DFT results

crystal; space group; system; expt.; functional; result
Sr2TiAlO6; Fm-3m; on the lattice of Sr2ZrAlO6; -; SCAN; density of states within about 0.2 eV of the Fermi level 0.454 states/eV per atom
V5Os; Cmmm, no. 65; -; -; HSE03+SOC; density of states within about 0.2 eV of the Fermi level 0.803 states/eV per atom
YZrSb2; R-3m, no. 166; -; -; DFT-LDA; volume 25.6 Å³ per atom
Zn2As; P4/nmm; -; -; r2SCAN meta-GGA; "density 6.534 g/cm³; mean distance to the nearest neighbour 2.635 Å; lattice constant a 3.997 Å; lattice constant c 6.544 Å; mean distance from the Zn site to its first shell of neighbours 2.837 Å"
SiO2; Pna21; -; SiO2 (phase not stated): cohesive energy 445.8 kcal/mol (atomization enthalpy of polymeric solid); AFQMC; cohesive energy 6.459 eV/atom
MgLa2InN; P4/mmm; -; -; DFT (PBEsol); resistivity at 300 K 47.1 μΩ cm
ordered Mg0.5Cd0.25Zn0.25O; P-4m2, no. 115; +1% uniaxial deformation along [001]; -; r2SCAN meta-GGA; mean transverse strain -0.431 %
CuSi2P3; Imm2, no. 44; under an applied pressure of 3 GPa; -; SOGGA; computed band gap 0.00 eV